Calculated properties

evGW@r2SCAN gives O3SiZn ilmenite a theoretical minimum vertical band gap of 7.590 eV.
GW (G₀W₀@r2SCAN) predicts that O2S2Sb4SeTe (#8) (uniaxial ε_[010] = +2%, ε⊥ = 0) has a theoretical minimum vertical band gap of 1.445 eV.
HSE06 gives ordered Cs2S0.5Se0.5 (#166) a theoretical minimum vertical band gap of 2.993 eV.
MGGAC gives BaSrTe2 (R-3m) a theoretical minimum vertical band gap of 2.975 eV.
r2SCAN50 gives 2H-AlP a theoretical minimum vertical band gap of 5.583 eV. Experimentally, AlP (phase not stated) has a smallest direct gap of 3.62 eV (77 K).
DSH gives Be2Li3NaS4 (#8) (under an applied pressure of 4 GPa) a theoretical minimum vertical band gap of 6.014 eV.
HSE06 gives ordered Zr0.75Ti0.25O2 (#215) ((001)-plane biaxial strain: -1.6%) a theoretical minimum vertical band gap of 5.206 eV.
HSE06 predicts that PtSeSr2 (#166) (keeping the Ba2PtSe lattice) has a theoretical minimum vertical band gap of 1.879 eV.